Al2 C2 Th1 [P-3m1]
functional: r2SCAN
width of the clear window above the lowest plasmon: 0.00 eV
width of the hyperbolic range of photon energy: 0.76 eV
chroma C*: 6
lightness L*: 69
redness a*: -6
yellowness b*: -3

CsLuI3 [P63/mmc]
functional: r2SCAN+rVV10
width of the clear window above the lowest plasmon: 3.12 eV
width of the hyperbolic range of photon energy: 0.74 eV
chroma C*: 5
lightness L*: 36
redness a*: -4
yellowness b*: -3

K1 S3 Y2 [P-3m1]
functional: r2SCAN+rVV10
width of the clear window above the lowest plasmon: 0.04 eV
width of the hyperbolic range of photon energy: 1.03 eV
chroma C*: 28
lightness L*: 53
redness a*: 5
yellowness b*: 27

Ca1 Na1 O6 Ta2 [Amm2]
functional: r2SCAN+rVV10
width of the clear window above the lowest plasmon: 2.30 eV
width of the hyperbolic range of photon energy: 1.59 eV
chroma C*: 20
lightness L*: 42
redness a*: 20
yellowness b*: 1

purple plague (AuAl<sub>2</sub>) [Fm-3m]
functional: r2SCAN
width of the clear window above the lowest plasmon: 0.00 eV
width of the hyperbolic range of photon energy: 0.00 eV
lightness L*: 65
yellowness b*: 4
least plasma energy over polarisations: 7.72 eV
plasmonic quality −ε1/ε2 at 633 nm: 2.69

O2 Sb1 Y2 [P-3m1]
functional: r2SCAN+rVV10
width of the clear window above the lowest plasmon: 0.00 eV
width of the hyperbolic range of photon energy: 0.71 eV
chroma C*: 37
lightness L*: 71
redness a*: -1
yellowness b*: 37

K1 Mg2 Na2 Sb4 [P4/nmm]
functional: r2SCAN
width of the clear window above the lowest plasmon: 0.45 eV
width of the hyperbolic range of photon energy: 1.13 eV
chroma C*: 42
lightness L*: 69
redness a*: 25
yellowness b*: 34

Cu1 Li1 Sb1 [R-3m]
functional: r2SCAN
width of the clear window above the lowest plasmon: 0.00 eV
width of the hyperbolic range of photon energy: 0.00 eV
chroma C*: 48
lightness L*: 73
redness a*: 9
yellowness b*: 48

Li2MgAl [F-43m]
functional: r2SCAN
width of the clear window above the lowest plasmon: 0.15 eV
width of the hyperbolic range of photon energy: 0.00 eV
chroma C*: 15
lightness L*: 82
redness a*: -10
yellowness b*: -10

strontium diazenide [I4/mmm]
functional: r2SCAN
width of the clear window above the lowest plasmon: 0.54 eV
width of the hyperbolic range of photon energy: 0.29 eV
chroma C*: 5
lightness L*: 96
redness a*: -1
yellowness b*: 5

Ba2 O4 Rh1 [I4/mmm]
functional: r2SCAN
width of the clear window above the lowest plasmon: 0.15 eV
width of the hyperbolic range of photon energy: 0.79 eV
chroma C*: 9
lightness L*: 48
redness a*: 8
yellowness b*: 3

C1 F4 Mg1 Zr2 [R-3m]
functional: r2SCAN+rVV10
width of the clear window above the lowest plasmon: 0.04 eV
width of the hyperbolic range of photon energy: 2.08 eV
chroma C*: 44
lightness L*: 77
redness a*: 3
yellowness b*: 44

Cu2 Hg1 S3 [Imm2]
functional: r2SCAN
width of the clear window above the lowest plasmon: 0.36 eV
width of the hyperbolic range of photon energy: 0.00 eV
chroma C*: 50
lightness L*: 46
redness a*: 49
yellowness b*: -6

C4 K1 Tl1 [Immm]
functional: r2SCAN+rVV10
width of the clear window above the lowest plasmon: 0.00 eV
width of the hyperbolic range of photon energy: 1.83 eV
chroma C*: 13
lightness L*: 87
redness a*: -6
yellowness b*: 12

rock-salt lutetium monotelluride [Fm-3m]
functional: r2SCAN+rVV10
width of the clear window above the lowest plasmon: 0.00 eV
width of the hyperbolic range of photon energy: 0.00 eV
chroma C*: 39
lightness L*: 70
redness a*: -2
yellowness b*: 39

N3 O3 Re2 Sr2 [R-3m]
functional: r2SCAN
width of the clear window above the lowest plasmon: 0.00 eV
width of the hyperbolic range of photon energy: 0.90 eV
chroma C*: 36
lightness L*: 70
redness a*: -8
yellowness b*: 35

Ba1 Nb2 O6 Sr1 [P4/mmm]
functional: r2SCAN
width of the clear window above the lowest plasmon: 0.54 eV
width of the hyperbolic range of photon energy: 0.00 eV
chroma C*: 82
lightness L*: 58
redness a*: 62
yellowness b*: 54

Cl1 H2 Na4 [R-3m]
functional: r2SCAN+rVV10
width of the clear window above the lowest plasmon: 2.34 eV
width of the hyperbolic range of photon energy: 1.34 eV
chroma C*: 12
lightness L*: 31
redness a*: 0.00
yellowness b*: -12

Al6 Cu8 Li15 [R-3m]
functional: r2SCAN
width of the clear window above the lowest plasmon: 0.00 eV
width of the hyperbolic range of photon energy: 0.00 eV
chroma C*: 17
lightness L*: 93
redness a*: -4
yellowness b*: 17

K1 Ni1 Se2 [R-3m]
functional: r2SCAN
width of the clear window above the lowest plasmon: 0.00 eV
width of the hyperbolic range of photon energy: 0.21 eV
chroma C*: 12
lightness L*: 70
redness a*: -6
yellowness b*: 11

Cl1 I2 Zr1 [Cmcm]
functional: r2SCAN+rVV10
width of the clear window above the lowest plasmon: 1.43 eV
width of the hyperbolic range of photon energy: 1.40 eV
chroma C*: 10
lightness L*: 44
redness a*: 1
yellowness b*: -10